DFT results

Compound & System & Theory & Remark & Result \\
\hline
non-crystalline In–Ga–Zn oxide with [In]:[Ga]:[Zn] = 2:1:1 & In atom (bonded to 6 O; 3.87 Å from the defect) at an O vacancy with one H 2.1 Å away (charge -1; as H on metal; the missing O was bonded to 2 In and 1 Ga; the metals nearest to the vacant site are Ga at 1.5 Å, In at 1.7 Å, In at 2.3 Å, Ga at 3.8 Å and In at 3.9 Å) & LAK on r²SCAN geometries & such values missed their lab check, which had only other elements; a learned potential made the glass; metals trap two of the electrons, and in HSE06 such forms are almost never as stable as charge +1 & quadrupole coupling constant C_Q of ¹¹⁵In 136 MHz \\
amorphous InZnO_x (In/Zn = 1/2) & In atom (bonded to 6 O; 2.99 Å from the defect) at interstitial H (charge +1; as a hydroxyl; nearest metals Zn at 2.3 Å, In at 2.7 Å, Zn at 2.8 Å, In at 2.9 Å and Zn at 3.0 Å) & r2SCAN meta-GGA & such values missed their lab check, which had only other elements; a learned potential made the glass; includes a lasting rearrangement of the glass & quadrupole coupling constant C_Q of ¹¹⁵In -288 MHz; electric-field-gradient (EFG) asymmetry η 0.48 \\
amorphous InGaO_x (In/Ga = 1/5) & In atom (bonded to 5 O at 2.13 to 2.20 Å), defect-free, quenched sample 8 & LAK on r²SCAN geometries & such values missed their lab check, which had only other elements; a learned potential made the glass & quadrupole coupling constant C_Q of ¹¹⁵In 232 MHz \\
amorphous In-Ga-Zn oxide (In:Ga:Zn = 5:1:6) & In atom (bonded to 5 O at 2.03 to 2.48 Å), defect-free, quenched sample 7 & r²SCAN with semicore states & such values missed their lab check, which had only other elements; a learned potential made the glass & quadrupole coupling constant C_Q of ¹¹⁵In 318 MHz \\